Calculated properties

formula	space group	case	method	remark	result
BN (boron nitride)	F4̄3m	C–C complex (C_N–C_N), charge +1, spin 1/2, about C2v symmetry, nucleus: B with 4 N at 1.54 to 1.56 Å, 3.83 Å from the atom with the most spin, mean of 2 alike	r2SCAN on HSE06 geometries	-	quadrupole coupling eQVzz/h of ¹¹B 0.10 MHz; net spin on the atom (in its Voronoi cell) 0.010 electrons
MgO (magnesium oxide)	-	B–Ti complex (B_Mg–Ti_Mg), charge -1, spin 1, about Cs symmetry, nucleus: B with 1 O at 1.35 Å, 1 Ti at 2.17 Å and 2 Mg at 2.51 Å, part of the defect, 2.17 Å from the atom with the most spin	PBEsol on HSE06 geometries	the sign means little, as η is near 1	quadrupole coupling eQVzz/h of ¹¹B -2.56 MHz